DFT results

formula, space group, case, functional, remark, substitution energy [eV]
cubic Mo, #229, "substitutional Cd (Cd_{Mo}), substitution level 1/32", PET-OMAD-S (machine-learned potential), -, 1.5
Nb5Sn, C2/m, "Sb substituting for Sn, 1 in 4", r²SCAN, -, -0.2
trigonal Mg2ScPd2, #164, "substitutional Ag on the Mg site (Ag_{Mg}), substitution level 1/12", TM, doubtful: it includes the strain energy of another functional's geometry, 0.5
tetragonal RhSn2, #140, "substitutional Si on the Rh site (Si_{Rh}), substitution level 1/8", WC, doubtful: it includes the strain energy of another functional's geometry, 2.1
tetragonal Ca2Ru2O7, #141, "substitutional S on the O site (S_{O}) (next to 4 Ca), substitution level 1/28", HSE, -, 3.4
orthorhombic Na2SnBr4, #65, "substitutional Tl on the Sn site (Tl_{Sn}), substitution level 1/4", SevenNet-l3i5 (machine-learned potential), -, 0.3
L12 PdCu3, #221, "substitutional Au on the Pd site (Au_{Pd}), substitution level 1/8", AM05, doubtful: it includes the strain energy of another functional's geometry, 0.1
tetragonal Sr2As, #139, "substitutional Bi on the As site (Bi_{As}), substitution level 1/10", MS1, doubtful: it includes the strain energy of another functional's geometry, 0.5
hexagonal MgCu5, #191, "substitutional Zn on the Mg site (Zn_{Mg}), substitution level 1/6", r²SCAN, -, 0.8
rhombohedral RbScTe2, #160, "substitutional Sb on the Te site (Sb_{Te}) (site 2 of 2), substitution level 1/14", r²SCAN, doubtful, 2.1
rock-salt ScS, Fm-3m, "Hf substituting for Sc, 1 in 16", GGA-PBEsol, -, 1.4
reidite (ZrSiO4), #88, "substitutional Br on the O site (Br_{O}), substitution level 1/16", DFT-LDA, doubtful: it includes the strain energy of another functional's geometry, 7.9